First-principles data

Formula & Case & Theory & Remark & Result \\
\hline
the reaction (Cp)* → cyclo[CCHCHCHCH]* + H* on Ru(10-11) & - & optB88-vdW//rev-vdW-DF2 & the same calculation in rev-vdW-DF2 missed its lab check & activation barrier from the adsorbed reactant 0.69 eV \\
surface reaction BH$_3$_ads → BH$_2$_ads + H_ads on Mo(110) with 1.7 × 10¹⁴ cm⁻² of preadsorbed (CH$_3$)$_3$CN & simulation cell of 1.75 nm² in the surface plane & rev-vdW-DF2 & this method missed its lab check on clean surfaces' barriers & activation barrier from the adsorbed reactant 0.33 eV; reverse activation barrier from the separately adsorbed products 0.62 eV \\